formula; case; theory; remark; activation energy of the reaction from the adsorbed state, from the local Arrhenius slope at 400 °C [eV]; base-10 logarithm of the unimolecular rate constant from the adsorbed state in s⁻¹ at 400 °C; log10 k_r (reverse reaction, k_r in s⁻¹) at 400 °C; base-10 logarithm of the reactive sticking coefficient, 400 °C
amorphous SiO₂ with 4.1×10¹⁴ OH/cm²; "reaction [C2H3O2]* + MoCl5 → Cl* + [C2H3O2]MoCl4 at a full inhibitor layer of acetic acid (bound by AcOH + OH* → C2H3O2* + H2O; 3.4 per nm²), A = 1.45 nm², P = 10 Pa"; transition-state theory on rev-vdW-DF2//r2SCAN+rVV10; "not checked against measurements; from a constrained structure, not a true saddle; one patch of a glass that a learned potential made; the slab has a lower form; with estimated vibrations"; 1.84; -0.6; 0.7; -11.1